At the level of a mean-field microkinetic model on rev-vdW-DF2 (worse than guessing on published processes), thermal ALD of NiSi on Ni/Si-terminated NiSi(010) (axes b < a < c) from NiCp(NO), then SiHCl3, then H2 (doses: 10 Pa for 2 s then 100 Pa for 10 s then 100 Pa for 10 s, with 5 s purges) (remark: this model missed its lab check; growth from the precursor alone may be false; the model has no sink for the precursor's carbon, so any that stays limits growth; some by-products' volatility is assumed; saturation is unsure, as dense layers rebuild the surface; self-limited growth, off the film's composition, with solid SiO2 favoured) shows a net Ni loading per cycle at T = 400 °C of 0.58 atoms/nm² and a net Si loading per cycle at T = 400 °C of 0.23 atoms/nm².